DFT results

At the r²SCAN+rVV10 level, a single Pd adatom on the Mo(211) surface (remark: the slab's magnetism may be an artefact) shows a d(ad–Mo), shortest, most stable site of 2.59 Å, a height above the topmost atom of the clean surface at the most stable adsorption site of 1.26 Å, a Bader charge in the ground-state adsorption site of -0.65 e and a Hirshfeld spin moment (absolute value) of the adsorbed atom at its global-minimum adsorption site of 0.00 μB.